{"formula": "AgMn₂InTe₄", "sg": "I4̄2m", "xc": "r2SCAN+rVV10", "nearest-neighbour bond length d(Mn–Te) [Å]": 2.71, "nearest-neighbour bond length d(Ag–Te) [Å]": 2.78, "nearest-neighbour bond length d(In–Te) [Å]": 2.80}
{"formula": "CrB-type ScSi", "xc": "r²SCAN", "minimum Si–Si interatomic distance [Å]": 2.43, "nearest-neighbour bond length d(Sc–Si) [Å]": 2.77}
{"formula": "SrRuO₃", "sg": "P2₁/m", "xc": "r²SCAN", "nearest-neighbour bond length d(Ru–O) [Å]": 1.82, "nearest-neighbour bond length d(Sr–O) [Å]": 2.45}
{"formula": "Cs₂ZrO₃", "sg": "Cmcm", "xc": "r²SCAN", "nearest-neighbour bond length d(Zr–O) [Å]": 1.92, "nearest-neighbour bond length d(Cs–O) [Å]": 3.06}
{"formula": "CuInZrS3", "sg": "Cmcm", "xc": "r²SCAN", "nearest-neighbour bond length d(Cu–S) [Å]": 2.28, "nearest-neighbour bond length d(Zr–S) [Å]": 2.59, "nearest-neighbour bond length d(In–S) [Å]": 3.09}
{"formula": "YbPd₂Ge₂", "sg": "I4/mmm", "xc": "r²SCAN", "minimum Ge–Ge interatomic distance [Å]": 2.45, "nearest-neighbour bond length d(Pd–Ge) [Å]": 2.50, "nearest-neighbour bond length d(Yb–Ge) [Å]": 3.24}
{"formula": "GdTa₃O₉", "sg": "P2₁/m", "xc": "r²SCAN", "nearest-neighbour bond length d(Ta–O) [Å]": 1.84, "nearest-neighbour bond length d(Gd–O) [Å]": 2.37}
{"formula": "Ba₄MnRuO₈", "sg": "Cmmm", "xc": "r2SCAN+U", "nearest-neighbour bond length d(Mn–O) [Å]": 1.93, "nearest-neighbour bond length d(Ru–O) [Å]": 1.96, "nearest-neighbour bond length d(Ba–O) [Å]": 2.68}
{"formula": "pyrochlore Tm₂Sn₂O₇", "xc": "r²SCAN", "nearest-neighbour bond length d(Sn–O) [Å]": 2.04, "nearest-neighbour bond length d(Tm–O) [Å]": 2.23}
{"formula": "LaF3", "sg": "P-3c1", "xc": "r²SCAN", "nearest-neighbour bond length d(La–F) [Å]": 2.42}
{"formula": "SrZr(AsO4)2", "sg": "C2/m", "xc": "r²SCAN", "nearest-neighbour bond length d(As–O) [Å]": 1.65, "nearest-neighbour bond length d(Zr–O) [Å]": 2.04, "nearest-neighbour bond length d(Sr–O) [Å]": 2.56}
{"formula": "CuRu₂(P₂O₇)₂", "sg": "P1̄", "xc": "r²SCAN", "nearest-neighbour bond length d(P–O) [Å]": 1.50, "nearest-neighbour bond length d(Cu–O) [Å]": 1.92, "nearest-neighbour bond length d(Ru–O) [Å]": 1.98}
{"formula": "CaPt(BO₃)₂", "sg": "R3̄", "xc": "r²SCAN", "nearest-neighbour bond length d(B–O) [Å]": 1.38, "nearest-neighbour bond length d(Pt–O) [Å]": 2.01, "nearest-neighbour bond length d(Ca–O) [Å]": 2.35}
{"formula": "KMnP", "sg": "P4/nmm", "xc": "r²SCAN", "nearest-neighbour bond length d(Mn–P) [Å]": 2.50, "nearest-neighbour bond length d(K–P) [Å]": 3.28}
{"formula": "Ba2CdUO6", "sg": "Fm-3m", "xc": "r²SCAN", "nearest-neighbour bond length d(U–O) [Å]": 2.07, "nearest-neighbour bond length d(Cd–O) [Å]": 2.25, "nearest-neighbour bond length d(Ba–O) [Å]": 3.06}
{"formula": "CaAg₂GaF₈", "sg": "P2/m", "xc": "r²SCAN", "nearest-neighbour bond length d(Ga–F) [Å]": 1.90, "nearest-neighbour bond length d(Ag–F) [Å]": 2.21, "nearest-neighbour bond length d(Ca–F) [Å]": 2.23}